Calculations on an interstitial H atom close to the interface of amorphous SiO2 with single-layer MoS2 (0.4 Å into monolayer MoS2 from interface 1, bonded to 1 O in charge state +1 and to 1 S in charge state -1) with HISS (remark: one site in one model; the same calculation in HSE06 missed its lab check) yield a transition level above valence band of monolayer MoS2 (0/-1) of 1.96 eV.
With TASK, we obtain for an O vacancy near the interface of amorphous Al2O3 on single-layer MoS2 (layer: amorphous Al2O3, distance from interface 2: 6.3 Å, bonded atoms: 3 Al) (remark: one site in one model; one charge is only metastable; includes a wider rearrangement of the stack; not converged with the cell's size; an unsure charge correction; a lower structure may be missing; the same calculation in HSE06 missed its lab check) a transition level above valence band of monolayer MoS2 (+2/+1) of 4.16 eV.
With r2SCAN+rVV10, we obtain for interstitial H near the interface of amorphous HfO2 on monolayer MoS2 (0.4 Å into the monolayer MoS2 from interface 2, bonded to 1 O at charge +1, bonded to 1 S at charge -1) (remark: one site in one model; one charge is only metastable; the same calculation in HSE06 missed its lab check) a transition level above valence band of monolayer MoS2 (+1/0) of 3.82 eV and a transition level above valence band of monolayer MoS2 (+1/-1) of 2.64 eV.